Simulation summary

| Compound | System | Method | Remark | Result |
|---|---|---|---|---|
| Xe–La pair (neutral atoms, isolated) | lowest electronic state found, head-on collision, by centre-of-mass energy | scalar-relativistic LDA | not checked against measurements | distance of closest approach (at 1000 eV) 0.749 Å; distance of closest approach (at 3000 eV) 0.537 Å |
| an isolated pair of neutral V and Lu atoms | lowest electronic state found, head-on collision, by centre-of-mass energy | scalar-relativistic PBE0 | not checked against measurements | distance of closest approach (at 1000 eV) 0.616 Å; distance of closest approach (at 3000 eV) 0.443 Å |
| an isolated pair of neutral Ne and Hf atoms | lowest electronic state found, head-on collision, by centre-of-mass energy | scalar-relativistic PBE0 | not checked against measurements | distance of closest approach (at 1000 eV) 0.507 Å; distance of closest approach (at 3000 eV) 0.3474 Å |
| H–K pair (neutral atoms, isolated) | lowest electronic state found, head-on collision, by centre-of-mass energy | scalar-relativistic MP2 | not checked against measurements | distance of closest approach (at 1 eV) 1.441 Å; distance of closest approach (at 3 eV) 1.272 Å; distance of closest approach (at 10 eV) 0.967 Å; distance of closest approach (at 30 eV) 0.677 Å; distance of closest approach (at 100 eV) 0.4438 Å; distance of closest approach (at 1000 eV) 0.1303 Å |
| an isolated pair of neutral Cr and Cu atoms | lowest electronic state found, head-on collision, by centre-of-mass energy | scalar-relativistic CCSD(T) | not checked against measurements | distance of closest approach (at 300 eV) 0.720 Å; distance of closest approach (at 1000 eV) 0.520 Å; distance of closest approach (at 3000 eV) 0.3648 Å |
| Y–Rh pair (neutral atoms, isolated) | lowest electronic state found, head-on collision, by centre-of-mass energy | scalar-relativistic CCSD(T) | not checked against measurements | distance of closest approach (at 100 eV) 1.118 Å; distance of closest approach (at 300 eV) 0.906 Å; distance of closest approach (at 3000 eV) 0.4755 Å |
| Cs–W pair (neutral atoms, isolated) | lowest electronic state found, head-on collision, by centre-of-mass energy | scalar-relativistic r2SCAN | not checked against measurements | distance of closest approach (at 300 eV) 1.016 Å; distance of closest approach (at 1000 eV) 0.758 Å; distance of closest approach (at 3000 eV) 0.558 Å |
| an isolated pair of neutral Cr and Mo atoms | lowest electronic state found, head-on collision, by centre-of-mass energy | scalar-relativistic ωB97M-V | not checked against measurements | distance of closest approach (at 1 eV) 1.619 Å; distance of closest approach (at 3 eV) 1.515 Å; distance of closest approach (at 10 eV) 1.364 Å; distance of closest approach (at 30 eV) 1.199 Å; distance of closest approach (at 100 eV) 0.989 Å; distance of closest approach (at 300 eV) 0.794 Å |